Calculated properties

[r²SCAN] NaCl-type baria, Cs-for-Ba substitution, 1 out of 27: net spin moment of the cell = 0.964 μB, largest spin moment on one atom = 0.166 μB
[HSEsol] NbFeSe2 [P21/c, No. 14], Mn-for-Fe substitution, 1 out of 8: net spin moment of the cell = 15.47 μB, largest spin moment on one atom = 3.629 μB
[revTPSS] CrAl7 [Fm-3m, No. 225], neutral Al vacancy defect (next to 10 Al and 2 Cr), 32-atom host supercell (remark: doubtful): net spin moment of the cell = 12.62 μB
[r2SCAN+D3(BJ)] Al3BN2P2 [P-4m2, No. 115], neutral N vacancy defect, 64-atom host supercell: net spin moment of the cell = 1 μB
[PBEsol] K3H2F [I4/mmm, No. 139], neutral H vacancy defect, 30-atom host supercell: net spin moment of the cell = 1 μB, largest spin moment on one atom = 0.021 μB
[LDA] Mg4Zn4S7Se [Pm], Cl substituting for S (site 5 of 7), 1 in 14 (remark: doubtful: the moment doesn't fit the electron count, so bands are partly filled on this k-mesh): net spin moment of the cell = 0.569 μB, largest spin moment on one atom = 0.088 μB
[LDA] johachidolite (CaAlB3O7), Cd-for-Al substitution, 1 out of 4: net spin moment of the cell = 1 μB, largest spin moment on one atom = 0.151 μB
[r2SCAN+rVV10] KMnCl3 [P21/m], neutral K vacancy, 30-atom cell (remark: not the ground state): net spin moment of the cell = 29 μB, largest spin moment on one atom = 4.382 μB